First-principles data

We ran DFT (PBEsol) on a neutral Sn-site vacancy (V_Sn) in anatase-type SnO2 (30-atom cell) and found that its net μ_spin per cell is 3.999 μ_B and its largest atomic spin magnetic moment is 0.480 μ_B. We ran OFR2 on a neutral Nb-on-Ti antisite (Nb_Ti) (next to 6 Al, 2 Nb and 6 Ti) in rhombohedral Ti3Nb2Al2 (R-3m, no. 166) (28-atom cell) and found that its average DOS within approximately ±0.4 eV of the Fermi level is 1.030 states/eV per atom. When the (110) face of Heusler MgNi2Sb (6.5 Å film) is calculated with PBEsol+DMFT, the calculated band gap is 0.00 eV. When the (11-20) face of rhombohedral BaPdInGa (R3m, no. 160) (6.7 Å film) is calculated with DFT (PBEsol), the work function is 3.07 eV. We ran r²SCAN+SOC on Ta replacing Hf (Ta_Hf) in tetragonal MgHf2Ga9 (P4/mmm, no. 123) (1 in 8) (remark: doubtful: it includes the strain energy of another functional's geometry) and found that its energy of substitution is 1.36 eV. When a (100) thin film of Ir4Al (about 9 Å thick ({310} on the underlying cubic axes)) is calculated with vdW-DF, the work function is 4.46 eV. We ran hybrid DFT (HSE06) on the (001) face of orthorhombic Ag2S (P212121, no. 19) (10.6 Å film) (remark: doubtful: it includes the strain energy of another functional's geometry) and found that its γ_surf is 0.30 J/m². When neutral interstitial Sn (Sn_i) in cubic CaLaInSn (F-43m, no. 216) (32-atom cell) is calculated with DFT (r2SCAN), the largest displacement of a host atom is 1.310 Å. We ran MACE-MPA-0 (machine-learned potential) on tetragonal YZrBi (P4/nmm, no. 129) and found that its softest optical mode frequency at q = 0 (negative if unstable) is 58.65 cm⁻¹. When Ta replacing Y (Ta_Y) (site 2 of 2) in hexagonal YInO3 (P63cm, no. 185) (1 in 6) is calculated with PBEsol+SOC (remark: doubtful), the net μ_spin per cell is 0.244 μ_B and the largest atomic spin magnetic moment is 0.020 μ_B. We ran AM05 on Ni substituting for Sn in NiAs-type SnCu (P63/mmc) (1 in 16) and found that its average DOS within approximately ±0.4 eV of the Fermi level is 0.394 states/eV per atom. We ran DFT (PBEsol) on rhombohedral Co4ZnGa3 (R-3m, no. 166) and found that its average volume per atom is 11.4 Å³/atom. When a neutral Cu vacancy (6-fold site) in Cu5Sn (F-43m) (24-atom cell) is calculated with HSE12s, the average DOS within approximately ±0.4 eV of the Fermi level is 0.312 states/eV per atom. We ran DFT (PBEsol) on a (0001) thin film of MgAg3Zn3 (about 9 Å thick (on the ordered crystal's own axes)) and found that its unit-cell edge length a is 7.528 Å, its avg. NN distance r_NN is 2.713 Å and its thickness excluding van der Waals radii is 7.153 Å. We ran DFT (PBEsol) on the (100) face of tetragonal MoCo2Pt (I-4m2, no. 119) (3.7 Å film) (remark: doubtful: this method may have relaxed the cell to another structure than the given one) and found that its work function is 5.02 eV. We ran DFT (r2SCAN) on Ta replacing Ti (Ta_Ti) in cubic TiCr2 (Fd-3m, no. 227) (1 in 8) and found that its unit-cell edge length a is 6.832 Å, its average of the 16 shortest interatomic distances from the doping site is 2.870 Å and its relative change in mean atomic volume is 0.383 %.